Simulation summary

Within DFT-HSE06, substitutional zirconium on the aluminum site neighboring substitutional germanium on the aluminum site in aluminum nitride (charge +1, spin 1/2, about Cs symmetry, nucleus: Al with 4 N at 1.87 to 1.92 Å, 2.94 Å from the atom with the most spin, mean of 2 alike) (remark: this charge is never the stable one; the isotropic part lacks core polarization) is found to have a ²⁷Al isotropic hyperfine coupling constant of 7.37 MHz and a b(²⁷Al) = (A_∥ − A_iso)/2 of -0.49 MHz.